DFT results

Formula, Space group, System, Method, Remark, Result
Si, Fd-3m, "interstitial Zn at the 30° Shockley partial, Burgers vector 1/6⟨112⟩, line along ⟨110⟩, glide plane (111), core structure: glide set, with its core atoms paired along the line, one defect per 15.4 Å of line", DFT (r2SCAN), this method missed its lab check, "segregation energy from the bulk (charge state +1) to the dislocation core (charge state 0), Fermi level at mid-gap, sign chosen so that positive means attraction 1.29 eV; segregation energy to the dislocation for charge state +1, sign chosen so that positive means attraction 0.95 eV; segregation energy to the dislocation for charge state 0, sign chosen so that positive means attraction 1.30 eV"
Pt (platinum), Fm-3m, Sb substituting for Pt at the (111) coherent twin boundary, PBEsol on r²SCAN geometries, not checked against measurements, "ΔE_seg (site adjacent to the fault plane, nearest position, negative = segregation favored) -0.094 eV"